Simulation summary

At the DFT-LDA level, PdAuSn8 in C222 shows a ρ_calc of 8.847 g/cm3, a nearest-neighbor distance averaged over all atoms of 2.770 Å, a cell parameter a of 6.399 Å, a lattice parameter b of 11.43 Å, a c-axis lattice parameter of 6.433 Å and a mean distance d_avg of the 8 nearest atoms from the Pd site of 2.764 Å.

At the DFT (PBEsol) level, WSb in P63/mmc shows a ρ_calc of 12.01 g/cm3, a cell parameter a of 4.355 Å and a c-axis lattice parameter of 5.147 Å.

At the r2SCAN meta-GGA level, Hf3SiO8 in Cmmm (atomic ordering with Pmmn symmetry) shows a ρ_calc of 8.578 g/cm3, a nearest-neighbor distance averaged over all atoms of 1.915 Å, a cell parameter a of 6.579 Å, a lattice parameter b of 6.589 Å and a c-axis lattice parameter of 6.177 Å.

According to DFT (PBE), Cu3SnO in P-4m2 has a ρ_calc of 7.165 g/cm3, a nearest-neighbor distance averaged over all atoms of 2.276 Å, a cell parameter a of 3.767 Å, a c-axis lattice parameter of 5.315 Å and a mean distance d_avg of the 2 nearest atoms from the Cu site of 2.232 Å.

At the DFT (PBE) level, RuTa3O8 in Cmmm shows a ρ_calc of 9.064 g/cm3, a nearest-neighbor distance averaged over all atoms of 2.017 Å, a cell parameter a of 6.892 Å, a lattice parameter b of 6.912 Å, a c-axis lattice parameter of 5.937 Å and a mean distance d_avg of the 6 nearest atoms from the Ta site of 2.030 Å.

At the DFT (PBE) level, CdMgS2 in P3m1 shows a ρ_calc of 3.396 g/cm3, a nearest-neighbor distance averaged over all atoms of 2.495 Å, a cell parameter a of 4.123 Å, a c-axis lattice parameter of 6.672 Å and a mean distance d_avg of the 4 nearest atoms from the Mg site of 2.485 Å.

Experiment gives unstrained Ti3Sn (P63/mmc) a density of 6 g/cm³. At the DFT (PBE) level, Ti3Sn in Pm-3m (uniaxial [001] strain of +0.75%) shows a ρ_calc of 6.030 g/cm3, a nearest-neighbor distance averaged over all atoms of 2.934 Å, a d_min(Ti–first shell) of 2.934 Å, a distance from titanium to the furthest atom in its first coordination sphere of 2.950 Å and a mean ε_trans of -0.340 %.

As measured, Ag (Fm-3m) has a density of 10.49 g/cm³ (at STP) and a = 4.09 Å (fcc, in calcined multiphase oxide composite powder, XRD Rietveld refinement). According to DFT (PBEsol), silver has a ρ_calc of 10.78 g/cm3, a nearest-neighbor distance averaged over all atoms of 2.864 Å, a cell parameter a of 4.051 Å and a mean distance d_avg of the 12 nearest atoms from the Ag site of 2.864 Å.

At the DFT (PBEsol) level, BaSrNbZrO6 in Pmmm shows a ρ_calc of 6.083 g/cm3, a nearest-neighbor distance averaged over all atoms of 2.198 Å, a cell parameter a of 4.100 Å, a lattice parameter b of 5.798 Å, a c-axis lattice parameter of 5.799 Å and a mean distance d_avg of the 6 nearest atoms from the Nb site of 2.023 Å.

According to DFT (PBEsol), Al4AsSb3 in R3m has a ρ_calc of 4.107 g/cm3, a nearest-neighbor distance averaged over all atoms of 2.589 Å, a cell parameter a of 4.280 Å and a mean distance d_avg of the 4 nearest atoms from the Al site of 2.622 Å.

As measured, unstrained Lu2CdS4 (spinel, Fd-3m) has a density of 5.91 g/cm³ (X-ray density). At the r2SCAN meta-GGA level, Lu2CdS4 in Fd-3m ((001) in-plane biaxial strain of +1.6%) shows a ρ_calc of 5.716 g/cm3, a nearest-neighbor distance averaged over all atoms of 2.600 Å, a d_min(Lu–first shell) of 2.677 Å, a distance from lutetium to the furthest atom in its first coordination sphere of 2.697 Å and a relative change in the (001) interplanar spacing of -2.135 %.

As measured, PtSi (orthorhombic, Pnma) at ambient pressure has a density of 12.4 g/cm³ (298 K). According to DFT (PBEsol), PtSi in Pm-3m (at 12 GPa) has a ρ_calc of 13.77 g/cm3, a nearest-neighbor distance averaged over all atoms of 2.595 Å and a shortest interatomic distance involving Pt of 2.595 Å.

According to DFT (PBE), PbTi2HfO6 in R32 has a ρ_calc of 7.924 g/cm3, a nearest-neighbor distance averaged over all atoms of 2.037 Å, a cell parameter a of 5.632 Å, a c-axis lattice parameter of 13.22 Å and a mean distance d_avg of the 3 nearest atoms from the Pb site of 2.443 Å.

At the DFT (PBE) level, In3BN4 in P3m1 shows a ρ_calc of 6.297 g/cm3, a nearest-neighbor distance averaged over all atoms of 1.946 Å, a cell parameter a of 3.373 Å, a c-axis lattice parameter of 11.01 Å and a mean distance d_avg of the 4 nearest atoms from the B site of 1.879 Å.

At the DFT (PBEsol) level, W3Nb4 in R-3m shows a ρ_calc of 12.76 g/cm3, a nearest-neighbor distance averaged over all atoms of 2.725 Å, a cell parameter a of 3.038 Å, a c-axis lattice parameter of 45.07 Å and a mean distance d_avg of the 12 nearest atoms from the Nb site of 2.923 Å.

According to rev-vdW-DF2, Ge2Ga2Te5 in P-3m1 has a ρ_calc of 6.269 g/cm3, a nearest-neighbor distance averaged over all atoms of 2.841 Å, a cell parameter a of 4.122 Å, a c-axis lattice parameter of 16.61 Å and a mean distance d_avg of the 6 nearest atoms from the Ga site of 2.919 Å.

According to DFT (PBEsol), Sc8O8STe3 in P4/mmm has a ρ_calc of 4.881 g/cm3, a nearest-neighbor distance averaged over all atoms of 2.302 Å, a cell parameter a of 3.655 Å, a c-axis lattice parameter of 22.98 Å and a mean distance d_avg of the 4 nearest atoms from the Sc site of 2.078 Å.

Measurements on MgMnO3 (R-3) find a = 4.945, c = 13.73 Å (trigonal). At the DFT (PBE) level, MgMnO3 in R-3 (remark: not the ground state) shows a ρ_calc of 4.261 g/cm3, a nearest-neighbor distance averaged over all atoms of 1.929 Å, a cell parameter a of 4.982 Å, a c-axis lattice parameter of 13.84 Å and a mean distance d_avg of the 6 nearest atoms from the Mn site of 1.917 Å.

As measured, CoFe (wairauite, Pm-3m) has a density of 8.2 g/cm³. According to DFT (PBE), CoFe in R-3m has a ρ_calc of 8.398 g/cm3, a nearest-neighbor distance averaged over all atoms of 2.512 Å, a cell parameter a of 2.532 Å, a c-axis lattice parameter of 12.26 Å and a mean distance d_avg of the 12 nearest atoms from the Co site of 2.522 Å.

According to r2SCAN meta-GGA, AlAgSTe in Pmm2 has a ρ_calc of 4.803 g/cm3, a nearest-neighbor distance averaged over all atoms of 2.538 Å, a cell parameter a of 4.008 Å, a lattice parameter b of 4.324 Å and a mean distance d_avg of the 2 nearest atoms from the Al site of 2.449 Å.

According to DFT (PBEsol), GeSiO3 in Pm-3m has a ρ_calc of 5.401 g/cm3, a nearest-neighbor distance averaged over all atoms of 1.936 Å, a cell parameter a of 3.576 Å and a mean distance d_avg of the 6 nearest atoms from the Si site of 1.788 Å.

When BN (cubic (c-BN), F-43m) is measured, the density is 3.49 g/cm³. According to rev-vdW-DF2, rocksalt boron nitride has a ρ_calc of 3.841 g/cm3, a nearest-neighbor distance averaged over all atoms of 1.750 Å, a cell parameter a of 3.501 Å and a shortest interatomic distance involving B of 1.750 Å.

According to DFT (PBEsol), BaCaTi2O6 in Amm2 has a ρ_calc of 4.906 g/cm3, a nearest-neighbor distance averaged over all atoms of 1.998 Å, a cell parameter a of 3.840 Å, a lattice parameter b of 7.667 Å, a c-axis lattice parameter of 8.488 Å and a mean distance d_avg of the 12 nearest atoms from the Ca site of 2.787 Å.

According to DFT (PBEsol), RbNaO8I2 in R-3m has a ρ_calc of 3.881 g/cm3, a cell parameter a of 5.963 Å and a mean distance d_avg of the 2 nearest atoms from the Rb site of 2.854 Å.